Simulation summary

Mg₂Co₃O₈ (P6₃mc, #186); r2SCAN+U; nearest neighbours (Co–O): 1.82 Å; nearest neighbours (Mg–O): 1.91 Å
Ca₈Pt₂In (C2/m, #12); DFT-r2SCAN; nearest neighbours (Ca–Pt): 2.99 Å; nearest neighbours (Ca–In): 3.31 Å
TiNbSnC (P3̄m1, #164); DFT-r2SCAN; nearest neighbours (Ti–C): 2.15 Å; nearest neighbours (Nb–C): 2.19 Å; nearest neighbours (Ti–Sn): 2.95 Å
Cu6OF11 (P1); DFT-r2SCAN; nearest neighbours (Cu–O): 1.85 Å; nearest neighbours (Cu–F): 1.89 Å
Y₆Mg₂₃Co (Fm3̄m, #225); DFT-r2SCAN; nearest neighbours (Y–Co): 2.71 Å; nearest neighbours (Mg–Mg): 2.92 Å
Ag2Cu2F5 (Cm); DFT-r2SCAN; nearest neighbours (Cu–F): 1.85 Å; nearest neighbours (Ag–F): 2.31 Å
W₂Rh₂Pt (C2/c, #15); DFT-r2SCAN; nearest neighbours (W–Rh): 2.65 Å; nearest neighbours (W–Pt): 2.70 Å
FrAs₂S₄ (P1̄, #2); r2SCAN+rVV10; nearest neighbours (S–S): 2.09 Å; nearest neighbours (As–S): 2.22 Å; nearest neighbours (Fr–S): 3.45 Å
C₃₀H₂₈S₂ (P1̄, #2); r2SCAN+rVV10; nearest neighbours (C–H): 1.08 Å; nearest neighbours (C–C): 1.22 Å; nearest neighbours (C–S): 1.72 Å
V₄ReRu (P4/mmm, #123); DFT-r2SCAN; nearest neighbours (V–V): 2.58 Å; nearest neighbours (V–Ru): 2.59 Å; nearest neighbours (V–Re): 2.60 Å
YRh₄Al₈ (I4/mmm, #139); DFT-r2SCAN; nearest neighbours (Rh–Al): 2.56 Å; nearest neighbours (Y–Al): 2.96 Å
Hf₅ZnSn₃ (P6₃/mcm, #193); DFT-r2SCAN; nearest neighbours (Hf–Zn): 2.71 Å; nearest neighbours (Hf–Hf): 2.90 Å; nearest neighbours (Hf–Sn): 2.94 Å
V6CoSn (Pm-3); DFT-r2SCAN; nearest neighbours (V–V): 2.25 Å; nearest neighbours (V–Co): 2.65 Å; nearest neighbours (V–Sn): 2.72 Å
La2YCo2B2N3 (I4/mmm); DFT-r2SCAN; nearest neighbours (B–N): 1.50 Å; nearest neighbours (Co–B): 2.10 Å; nearest neighbours (Y–N): 2.38 Å; nearest neighbours (La–N): 2.53 Å
K₄CaPu₃O₈ (R3̄m, #166); r2SCAN+U; nearest neighbours (Pu–O): 2.33 Å; nearest neighbours (Ca–O): 2.43 Å; nearest neighbours (K–O): 2.76 Å
C14H18I2N2 (P21/c); r2SCAN+rVV10; nearest neighbours (C–H): 1.08 Å; nearest neighbours (C–N): 1.34 Å; nearest neighbours (C–C): 1.37 Å; nearest neighbours (H–I): 2.87 Å
RbGdHgTe₃ (Cmcm, #63); r2SCAN+rVV10; nearest neighbours (Hg–Te): 2.79 Å; nearest neighbours (Gd–Te): 3.13 Å; nearest neighbours (Rb–Te): 3.67 Å
Mg₂Ga₃CrS₈ (R3̄m, #166); DFT-r2SCAN; nearest neighbours (Mg–S): 2.42 Å; nearest neighbours (Cr–S): 2.43 Å; nearest neighbours (Ga–S): 2.46 Å
Na6TlSb4 (C2/c); r2SCAN+rVV10; nearest neighbours (Tl–Tl): 2.92 Å; nearest neighbours (Tl–Sb): 2.94 Å; nearest neighbours (Sb–Sb): 2.99 Å; nearest neighbours (Na–Sb): 3.11 Å; nearest neighbours (Na–Tl): 3.14 Å
MnThBr₆ (P3̄1m, #162); r2SCAN+U+rVV10; nearest neighbours (Mn–Br): 2.71 Å; nearest neighbours (Th–Br): 2.85 Å
GaMo3S6 (Imm2); DFT-r2SCAN; nearest neighbours (Ga–S): 2.17 Å; nearest neighbours (Mo–S): 2.28 Å
Sr₂NiZn₃Ga₄ (P4̄m2, #115); DFT-r2SCAN; nearest neighbours (Ni–Ga): 2.48 Å; nearest neighbours (Zn–Ga): 2.48 Å; nearest neighbours (Sr–Zn): 3.29 Å
Ba8BiSb3I4 (R-3m); r2SCAN+rVV10; nearest neighbours (Ba–Sb): 3.43 Å; nearest neighbours (Ba–Bi): 3.45 Å; nearest neighbours (Ba–I): 3.70 Å
Ba₃Cu₂ (P3̄m1, #164); DFT-r2SCAN; nearest neighbours (Ba–Cu): 3.37 Å